First-principles data

rev-vdW-DF2 predicts that Sb in place of one Al atom 2.7 Å below the Al-terminated γ-TiAl(110) surface (indices of the four-atom cell) has a z(Sb) − z(top atoms of clean surface) of -2.71 Å, a Sb off-centering distance of 0.03 Å, a d_min(Sb–Al) of 2.83 Å, a d_min(Sb–Ti) of 2.89 Å, a Sb Bader charge of -1.52 e and a maximum host-atom displacement of 0.12 Å.
rev-vdW-DF2 gives stepped Ru(101̄5) with one Ru atom at a depth of 0.8 Å replaced by Sb a z(Sb) − z(top atoms of clean surface) of -0.17 Å, a Sb off-centering distance of 0.66 Å, a d_min(Sb–Ru) of 2.75 Å, a Sb Bader charge of 0.25 e and a maximum host-atom displacement of 0.07 Å.
rev-vdW-DF2 predicts that Sb_Si in IrSi(011) (Si termination, depth 4.5 Å) (lattice constants ordered b < a < c) (remark: a whole plane shifted sideways, so it may depend on the slab's size) has a z(Sb) − z(top atoms of clean surface) of -4.45 Å, a Sb off-centering distance of 0.38 Å, a d_min(Sb–Ir) of 2.56 Å, a d_min(Sb–Si) of 2.91 Å, a Sb Bader charge of 0.80 e and a maximum host-atom displacement of 0.55 Å.
rev-vdW-DF2 gives Sb in place of one Rh atom in the top plane of the Rh(111) surface a z(Sb) − z(top atoms of clean surface) of 0.33 Å, a Sb off-centering distance of 0.33 Å, a d_min(Sb–Rh) of 2.75 Å, a Sb Bader charge of 0.47 e and a maximum host-atom displacement of 0.04 Å.
rev-vdW-DF2 predicts that the Si-terminated ZrSi₂(021) slab with one Sb atom substituted for Si in its uppermost atomic plane (axes c < a < b) has a z(Sb) − z(top atoms of clean surface) of 0.39 Å, a Sb off-centering distance of 0.39 Å, a d_min(Sb–Si) of 2.68 Å, a d_min(Sb–Zr) of 3.04 Å, a Sb Bader charge of -0.59 e and a maximum host-atom displacement of 0.07 Å.
rev-vdW-DF2 predicts that Sb in place of one Si atom in the top plane of the Ru/Si-terminated CsCl-type RuSi(110) surface (Sb relaxes off the site) has a z(Sb) − z(top atoms of clean surface) of 0.86 Å, a Sb off-centering distance of 0.86 Å, a d_min(Sb–Ru) of 2.75 Å, a d_min(Sb–Si) of 3.05 Å, a Sb Bader charge of 0.26 e and a maximum host-atom displacement of 0.08 Å.
rev-vdW-DF2 predicts that Co/Si-terminated CoSi(100) with one Si atom 4.4 Å below the surface replaced by Sb has a z(Sb) − z(top atoms of clean surface) of -4.34 Å, a Sb off-centering distance of 0.05 Å, a d_min(Sb–Co) of 2.43 Å, a d_min(Sb–Si) of 2.81 Å, a Sb Bader charge of 0.40 e and a maximum host-atom displacement of 0.16 Å.
rev-vdW-DF2 predicts that substitutional Sb at the Ti site 4.0 Å below the Al-terminated Al₃Ti(110) surface (Sb shifts off the site during geometry optimization) has a z(Sb) − z(top atoms of clean surface) of -2.86 Å, a Sb off-centering distance of 1.16 Å, a d_min(Sb–Al) of 2.78 Å, a d_min(Sb–Ti) of 3.11 Å, a Sb Bader charge of -1.32 e and a maximum host-atom displacement of 1.02 Å.